Simulation summary

r2SCAN meta-GGA run on Y2Sr2O5 (P21/m) finished: density ρ = 5.24 g/cm^3, energy above the lowest-energy combination of other phases = 29 meV atom⁻¹, energy of cohesion = 6.35 eV per atom
r2SCAN+U+rVV10 run on Cu2As2O7 (Fdd2) finished: density ρ = 4.95 g/cm^3, energy above the lowest-energy combination of other phases = 19 meV atom⁻¹; vs lab value: Cu2As2O7 (monoclinic): density 4.67 g/cm³
r2SCAN+rVV10 run on SbSe2 (C2/m) finished: density ρ = 5.27 g/cm^3, energy of cohesion = 2.95 eV per atom
r2SCAN+U run on V3O4 (I41md) finished: density ρ = 4.77 g/cm^3, energy above the lowest-energy combination of other phases = -9 meV atom⁻¹
r2SCAN meta-GGA run on HfSr3O5 (P2/c) finished: density ρ = 6.05 g/cm^3, energy above the lowest-energy combination of other phases = 44 meV atom⁻¹, energy of cohesion = 6.19 eV per atom
r2SCAN+rVV10 run on Rb2NH2Cl (P21/m) finished: density ρ = 3.15 g/cm^3, energy above the lowest-energy combination of other phases = -1 meV atom⁻¹, energy of cohesion = 3.13 eV per atom
r2SCAN+rVV10 run on ordered Sb2Se2.5S0.5 (P21/m) finished: density ρ = 5.52 g/cm^3, energy above the lowest-energy combination of other phases = 0 meV atom⁻¹, energy of cohesion = 3.07 eV per atom
r2SCAN+rVV10 run on SiN2O7 (P-1) finished: density ρ = 2.17 g/cm^3, energy above the lowest-energy combination of other phases = 22 meV atom⁻¹, energy of cohesion = 4.48 eV per atom
r2SCAN meta-GGA run on BiCa2SrN3 (P4mm) finished: density ρ = 4.67 g/cm^3, energy above the lowest-energy combination of other phases = 162 meV atom⁻¹, energy of cohesion = 3.93 eV per atom, density of states at the Fermi energy = 0.29 per eV per atom
r2SCAN meta-GGA run on Al2ZnSiN4 (Cmc21), NM calculation finished: density ρ = 4.09 g/cm^3, energy of cohesion = 5.33 eV per atom
r2SCAN meta-GGA run on SrScAlTiO6 (R3) finished: density ρ = 4.65 g/cm^3, energy above the lowest-energy combination of other phases = 98 meV atom⁻¹, energy of cohesion = 6.53 eV per atom
r2SCAN meta-GGA run on Co3C2 (P4/mbm) finished: density ρ = 7.78 g/cm^3, energy above the lowest-energy combination of other phases = 489 meV atom⁻¹, energy of cohesion = 5.39 eV per atom, density of states at the Fermi energy = 0.60 per eV per atom